Computed values

- NiCu2GeP4 [I-4, No. 82]: r²SCAN+rVV10 density 4.59 g/cm³, energy above competing phases 248 meV/atom, cohesive energy 3.93 eV/atom, states at Fermi level 0.57 per eV per atom
- AlV8N9 [R-3m]: r2SCAN meta-GGA magnetic moment 0.0 μB per atom
- CuPdCl4 [P21/c, No. 14]: r²SCAN+rVV10 formation energy -0.7 eV per atom
- Cu2Cd3O5 [C2/c]: r²SCAN+U bulk modulus 145 GPa
- Sc2SnO5 [P21/c, No. 14], no spin: r2SCAN meta-GGA volume 12 Å³ per atom
- BeSc2SiN4 [P21, No. 4]: r2SCAN meta-GGA bulk modulus 173 GPa
- SrP2O6 [P21, No. 4]: r²SCAN+rVV10 magnetic moment 0.0 μB per atom
- CrMo2O6 [P21/c, No. 14]: r²SCAN+U magnetic moment 0.7 μB per atom
- MgGe2Se5 [Cc, No. 9]: r²SCAN+rVV10 magnetic moment 0.0 μB per atom
- ZrTaV2Se6 [Pmc21, No. 26]: r²SCAN+rVV10 density 6.78 g/cm³, energy above competing phases 45 meV/atom, cohesive energy 5.19 eV/atom, states at Fermi level 0.27 per eV per atom
- FeNb4Te4 [Ibam]: r²SCAN+rVV10 formation energy -0.5 eV per atom
- RhSiSb [P21, No. 4]: r²SCAN+rVV10 volume 19 Å³ per atom
- Co2Sb2O5 [Pmn21, No. 31]: r²SCAN+U+rVV10 density 5.89 g/cm³, energy above competing phases 126 meV/atom
- h-MgO [P63/mmc, No. 194]: r2SCAN meta-GGA magnetic moment 0.0 μB per atom
- CoSi2Bi [P-3, No. 147]: r²SCAN+rVV10 calculated band gap 0.0 eV
- Mg2Si2AsP3(30-1) [C2, No. 5]: r2SCAN meta-GGA surface energy 0.9 J/m²
- PtWCl6 [C2/m, No. 12]: r2SCAN meta-GGA density 4.73 g/cm³, energy above competing phases 67 meV/atom, cohesive energy 3.54 eV/atom
- La2CuTcO6 [P21/c]: r²SCAN+U formation energy -2.7 eV per atom
- SrCa2In2N4 [P21]: r2SCAN meta-GGA volume 17 Å³ per atom
- NiPd5 [P-6m2, No. 187]: r2SCAN meta-GGA (remark: the magnetic order is undecided) largest atomic moment 1.16 μB, magnetisation 0.38 T, size of the spin polarisation at Fermi level 73 %
- YMoAlC [I4mm, No. 107]: r2SCAN meta-GGA density 5.67 g/cm³, energy above competing phases 267 meV/atom, cohesive energy 5.44 eV/atom, states at Fermi level 0.76 per eV per atom
- InMo3N5 [P31m, No. 157]: r2SCAN meta-GGA largest atomic moment 0.75 μB, magnetisation 0.00 T, size of the spin polarisation at Fermi level 0.00 %, lead of parallel spins over the best other order -55 meV per magnetic atom
- TaRe4C5(051) [Amm2, No. 38]: r2SCAN meta-GGA surface energy 3.3 J/m²
- Ta3W [Immm], (001) surface: r2SCAN meta-GGA surface energy 2.9 J/m²
- Mg3Fe9O16 [I-42d, No. 122]: r²SCAN+U largest atomic moment 4.03 μB, magnetisation 1.38 T, lead of parallel spins over the best other order -34 meV per magnetic atom
- Ti3O5 [C2/c, No. 15]: HSE06 hybrid DFT mean altermagnetic splitting in HSE06 0.096 eV
- SmFeCo3B [P6/mmm, No. 191]: r2SCAN meta-GGA (remark: 4f moments left out) magnetic moment 0.0 μB per atom
- MnAlSi [P4/nmm]: r2SCAN meta-GGA shear modulus 82 GPa, Young's modulus 204 GPa
- BaMnSc2S5 [Cmc21]: r2SCAN meta-GGA density 3.74 g/cm³, energy above competing phases 65 meV/atom, cohesive energy 5.11 eV/atom
- Y2WN4 [Pnma, No. 62], no spin: r2SCAN meta-GGA volume 15 Å³ per atom
- Sr5VSb4 [P1]: r2SCAN meta-GGA formation energy -1.1 eV per atom
- Cs2TlGeTe4 [C2, No. 5]: r2SCAN meta-GGA volume 42 Å³ per atom